Crystal, Space group, Method, Plasma frequency [eV], Rms Fermi velocity [×10⁵ m/s], Resistivity times mean free path [×10⁻¹⁶ Ω m²], Lowest plasma frequency [eV], Highest plasma frequency [eV], Resistivity times mean free path along best axis [×10⁻¹⁶ Ω m²]
Au1 Cu6 Zn1, P-6m2, r²SCAN, 7.65, 10.1, 8.82, 7.45, 8.02, 8.34
Sr3TiTa2O9, C2/m, r²SCAN+U, 2.50, 4.68, 38.0, 2.05, 3.22, 23.9
Ca1 Fe2 La1 O6, Pmn2_1, r²SCAN+U, 2.51, 4.78, 39.0, 2.44, 2.60, 36.7
Ba5 Rh1 Sb2, Pbam, r²SCAN+rVV10, 1.44, 4.07, 98.0, 0.39, 2.09, 46.0
Au9 Pd3 Sr1, C2/m, r²SCAN, 4.70, 6.97, 16.6, 4.13, 5.06, 15.0
Co1 O6 Os1 Yb2, P-1, r²SCAN+U, 0.41, 0.24, 81.6, 0.17, 0.65, 37.5
CrSbS2, R-3m, r²SCAN, 4.92, 11.4, 23.3, 1.11, 5.98, 15.8
Ge1 La1 Mg1, P4/nmm, r²SCAN, 2.04, 3.64, 46.3, 1.96, 2.07, 43.8
WNiPd4, C2/c, r²SCAN, 3.19, 2.57, 14.1, 2.58, 3.74, 10.7
ordered Hf0.75Zr0.25As, P3m1, r²SCAN, 3.00, 4.66, 27.8, 2.28, 3.31, 23.7
Ge1 Ni1 Sc2, P2_1/m, r²SCAN, 1.85, 3.89, 60.5, 0.83, 2.77, 30.6
Ca3 Mg2 Sb4, C2/m, r²SCAN+rVV10, 1.37, 4.06, 115, 0.71, 1.77, 74.9
Ag1 In1 Mg2, I4/mmm, r²SCAN, 7.61, 12.1, 10.8, 7.41, 7.71, 10.5
Ga4 Ni1 Ru2 Sc1, R-3m, r²SCAN, 3.23, 4.67, 25.4, 2.42, 3.57, 21.1
O1 Pd1 Sc2 Zr1, P4/mmm, r²SCAN, 3.77, 3.17, 12.5, 3.76, 3.78, 12.1
Co2 Ni3, R-3m, r²SCAN, 7.21, 4.66, 5.49, 6.09, 7.71, 4.44
Cu3Al, Immm, r²SCAN, 8.58, 10.6, 7.40, 8.16, 8.83, 7.20
Mg4RhPt3, I4/mmm, r²SCAN, 5.71, 9.77, 16.5, 5.68, 5.77, 15.5
ScAg4, I4/m, r²SCAN, 4.34, 5.90, 16.5, 4.33, 4.36, 15.7
P1 Sc1 Zr2, Cmcm, r²SCAN, 2.54, 3.15, 25.1, 1.52, 3.51, 13.9
Fe1 Mn1 Zn2, I4/mmm, r²SCAN, 6.24, 6.23, 9.43, 5.78, 7.08, 8.74
Co3 Ga2 Ge1, Cmmm, r²SCAN, 5.51, 6.30, 10.5, 5.17, 5.73, 9.82
Pt1 Rh2 Ta1, P4/mmm, r²SCAN, 4.66, 4.23, 10.9, 4.50, 4.75, 10.5
BaPd3, R-3m, r²SCAN, 2.40, 2.38, 26.1, 1.89, 2.61, 22.3
La2 P2 Pt1 Rh1, P-6m2, r²SCAN, 3.39, 5.88, 25.8, 0.76, 4.12, 17.5
Al2 Ni1 Pt3, Cmmm, r²SCAN, 4.28, 5.04, 14.5, 3.28, 5.38, 10.2
Ga5 Ir3, P-4n2, r²SCAN, 1.15, 3.21, 152, 1.09, 1.25, 146
C1 Co2 Si2 Sr2, C2/m, r²SCAN, 2.71, 3.39, 24.3, 1.73, 3.66, 13.8
NbCr2B4, Immm, r²SCAN, 3.54, 3.34, 14.4, 2.38, 4.34, 10.1
C2 Ga1 Mo4 Zn1, P-6m2, r²SCAN, 4.55, 4.80, 11.9, 2.33, 5.33, 8.95
Nb3VMo, C2/m, r²SCAN, 3.60, 3.02, 12.8, 3.50, 3.74, 11.3
Ga7 La3 Ru2, Cmmm, r²SCAN, 2.29, 2.85, 31.0, 2.15, 2.55, 26.6